Calculations on SrMg₄AsP₇ in P1, no. 1 with optB88-vdW (remark: doubtful: it includes the strain energy of another functional's geometry) yield a mixing energy relative to Sr₅AsP₇ and Mg₅AsP₇ in the Cm structure of 7.44 meV atom⁻¹.